{"formula": "O-precovered Ru(0001) (θ = 0.25 ML, hcp hollows, 2×2 structure)", "case": "MoO2Cl2 adsorbed on a full inhibitor layer of (dimethylamino)trimethylsilane (bound by SiMe3(NMe2) → SiC3H9* + C2H6N*; 1.1 per nm²), 10 Pa gas pressure, 1.76 nm² cell", "xc": "transition-state theory on r²SCAN+rVV10", "remark": "not checked against measurements; the inhibitors move aside, over an unknown barrier; with estimated vibrations", "log10 θ_eq of the intact molecule at 400 °C, neglecting reactions": -0.9}
{"formula": "bare TiN(100)", "case": "reaction [C4H7O]* + Mo(CO)6 → [C4H7O]Mo(CO)5* + CO at a full inhibitor layer of butanal (bound by butanal → C4H7O* + ½ H2; 5.6 per nm²), 1.78 nm² cell, gas at 10 Pa", "xc": "transition-state theory on optB88-vdW//r²SCAN+rVV10", "remark": "not checked against measurements; an unconfirmed saddle; the separated products may be too high; with estimated vibrations", "base-10 logarithm of the per-site net rate in s⁻¹ at 150 °C, assuming no competing reactions": -25.6, "base-10 logarithm of the per-site net rate in s⁻¹ at 250 °C, assuming no competing reactions": -21.1, "base-10 logarithm of the per-site net rate in s⁻¹ at 350 °C, assuming no competing reactions": -18.0}
{"formula": "bare W(110) surface", "case": "WOCl4 adsorbed on a full inhibitor layer of aniline (bound by aniline → C6H6N* + ½ H2; 2.7 per nm²), less one molecule per cell,, 10 Pa gas pressure, 1.48 nm² cell", "xc": "transition-state theory on rev-vdW-DF2//r²SCAN+rVV10", "remark": "not checked against measurements; with estimated vibrations", "log10 θ_eq of the intact molecule at 400 °C, neglecting reactions": 0.0}
{"formula": "bare Cu(111) surface", "case": "reaction [C4H7O2]* + Hf(NMe2)4 → NMe2* + [C4H7O2]Hf(NMe2)3* (Hf(NMe2)4 = tetrakis(dimethylamido)hafnium) at a full inhibitor layer of butanoic acid (bound by nPrCOOH → C4H7O2* + ½ H2; 6.1 per nm²), less one molecule per cell,, 1.48 nm² supercell", "xc": "r²SCAN+rVV10", "remark": "not checked against measurements; a product has no bond to the surface, and might desorb", "ΔE, separated reactants → adsorbed products [eV]": -0.86}
{"formula": "amorphous HfO2 with 6.7 OH per nm²", "case": "tetrakis(dimethylamido)hafnium adsorbed on a full inhibitor layer of octylphosphonic acid (bound by OctPO3H2 + OH* → PC8H17O3* + H* + H2O; 5.0 per nm²), 1.19 nm² cell, gas at 10 Pa", "xc": "transition-state theory on HSE06-D3(BJ)//r²SCAN+rVV10", "remark": "not checked against measurements; one patch of a glass that a learned potential made; the reference layer relaxed to a lower form; with estimated vibrations", "log10 θ_eq of the intact molecule at 250 °C, neglecting reactions": -10.3}
{"formula": "NH2-covered SiO2(101) in the α-cristobalite phase with an areal density of 4.9 NH2/nm²", "case": "reaction N-H* + Hf(NEtMe)4 → N-Hf(NEtMe)3* + HNEtMe (Hf(NEtMe)4 = tetrakis(ethylmethylamido)hafnium), 1.63 nm² supercell", "xc": "optB88-vdW//r²SCAN+rVV10", "remark": "r2SCAN+rVV10 missed its lab check on barriers; the slab has a lower form; the surface is metastable, as it has a lower form", "surface reaction barrier starting from the adsorbed state [eV]": 0.44, "TS energy relative to separated reactants [eV]": -0.69}
{"formula": "pristine C54-TiSi2(001)", "case": "reaction RuCpEt(CO)2 → C9H9O2Ru* + H* (by C-H scission; RuCpEt(CO)2 = dicarbonyl(cyclopentadienyl)(ethyl)ruthenium), 10 Pa gas pressure, 1.57 nm² cell", "xc": "transition-state theory on optB88-vdW//r²SCAN+rVV10", "remark": "r2SCAN+rVV10 missed its lab check on sticking probabilities; a bond of the adsorbed molecule is much longer than in the gas; includes a rearrangement of the surface; the slab has a lower form", "log10(k/s⁻¹) from the adsorbed state at 250 °C": 6.7}
{"formula": "bare Mo(110) surface", "case": "reaction Mo(CO)6 → Mo(CO)5* + CO* at a full inhibitor layer of butanethiol (bound by BuSH → C4H9S* + ½ H2; 5.9 per nm²), 10 Pa gas pressure, 1.54 nm² cell", "xc": "transition-state theory on rev-vdW-DF2//r²SCAN+rVV10", "remark": "not checked against measurements; a higher saddle may lie on the way; from a constrained structure, not a true saddle; the inhibitors move aside, over an unknown barrier; the top is only an upper limit; the top may be a constrained point on the way into the layer; with estimated vibrations", "Arrhenius activation energy at 250 °C, relative to the adsorbed state [eV]": 1.95, "log10(k/s⁻¹) from the adsorbed state at 250 °C": -8.4, "log10 of the reaction probability per surface collision at 250 °C": -22.9}
{"formula": "AlN(0001), with NH2 on three in four of the top Al atoms and NH3 on the rest, carrying the product of N-H* + Ru(dmpd)2 → N-Ru(dmpd)* + Hdmpd", "case": "reaction Ru(dmpd)* + H2 → RuH* + Hdmpd, 10 Pa gas pressure, 1.00 nm² cell", "xc": "transition-state theory on rev-vdW-DF2//r²SCAN+rVV10", "remark": "not checked against measurements; the polar slab has an unscreened field; the precursor's own reaction is doubtful; the reference surface relaxed to a lower form; the saddle may be that of another motion", "Arrhenius activation energy at 250 °C, relative to the adsorbed state [eV]": 1.44, "log10(k/s⁻¹) from the adsorbed state at 250 °C": -1.4, "log k_b (base 10, backward reaction, s⁻¹) at 250 °C": 7.5, "lg(r_f / s⁻¹) per site, reverse reaction excluded, T = 250 °C": -8.0}
{"formula": "clean (010) surface of orthorhombic NiSi (Pnma, b < a and b < c)", "case": "reaction MoO2Cl2 → MoOCl2* + O* at a full inhibitor layer of aniline (bound by aniline → C6H6N* + H*; 2.7 per nm²), less one molecule per cell,, 10 Pa gas pressure, 1.13 nm² cell", "xc": "transition-state theory on r²SCAN+rVV10", "remark": "not checked against measurements; the slab has a lower form; with estimated vibrations", "Arrhenius activation energy at 400 °C, relative to the adsorbed state [eV]": 0.92, "log10(A / s⁻¹) for the reaction from the adsorbed state at 400 °C": 13.2, "log10(k/s⁻¹) from the adsorbed state at 400 °C": 6.3, "log k_b (base 10, backward reaction, s⁻¹) at 400 °C": 10.6, "lg(r_f / s⁻¹) per site, reverse reaction excluded, T = 400 °C": 4.2}
{"formula": "a-Al2O3 (7.2 OH/nm²)", "case": "inhibitor layer of (3-aminopropyl)triethoxysilane (bound by APTES + H* → SiC7H18NO2* + C2H6O), 1.11 nm² supercell", "xc": "rev-vdW-DF2//r²SCAN+rVV10", "remark": "r2SCAN+rVV10 missed its lab check on layers' densities and losses; one more molecule would fit; one patch of a glass that a learned potential made; the slab has a lower form", "ΔE_rxn per added molecule, 0 → 0.9 nm⁻² [eV]": -2.00}
{"formula": "β-Si3N4(0001) with 6.0 OH and 6.0 NH per nm², carrying the product of O-H* + Ru(cymene)(chd) → O-Ru(cymene)(chd·H)*", "case": "reaction Ru(cymene)(chd·H)* + H2 → RuH(cymene)* + chd·H2, 10 Pa gas pressure, 1.50 nm² cell", "xc": "transition-state theory on rev-vdW-DF2//r²SCAN+rVV10", "remark": "not checked against measurements; a lower path may exist; the saddle may be that of another motion; the slab has a lower form", "Arrhenius activation energy at 250 °C, relative to the adsorbed state [eV]": 0.68, "log10(k/s⁻¹) from the adsorbed state at 250 °C": 6.7, "log k_b (base 10, backward reaction, s⁻¹) at 250 °C": 6.3, "log10 of the reaction probability per surface collision at 250 °C": -6.5}
{"formula": "disordered RuO2 layer on Ru(0001), with 3.8 OH per nm² (a model of ruthenium's native oxide)", "case": "reaction O-H* + Ru(EtCp)2 → O-Ru(EtCp)* + EtCpH (Ru(EtCp)2 = bis(ethylcyclopentadienyl)ruthenium) at a full inhibitor layer of bis(dimethylamino)dimethylsilane (bound by SiMe2(NMe2)2 + H* → SiC4H12N* + C2H7N; 1.9 per nm²), 1.57 nm² cell", "xc": "r²SCAN+rVV10", "remark": "a spectator ligand has slipped on or left its metal; one patch of a glass that a learned potential made", "Bader charge of the reacting H atom at the transition state [e]": 0.29, "Bader charge of the reacting Ru atom at the transition state [e]": 1.09, "Bader charge of the reacting C atom at the transition state [e]": -0.20}
{"formula": "Si0.5Ge0.5(100)-(2×1), with one H on each dimer atom", "case": "reaction Si-H* + MoCl5 → Si-MoCl4* + HCl, 1.22 nm² cell", "xc": "r²SCAN+rVV10", "remark": "one random arrangement of the alloy", "d_TS(H–Cl) of the bond formed in the reaction [Å]": 1.58, "d_TS(Mo–Si) of the bond formed in the reaction [Å]": 2.82, "Si–H separation at the saddle point for the bond that breaks [Å]": 1.82, "lower bound for the imaginary normal-mode frequency of the first-order saddle point [cm^-1]": 299}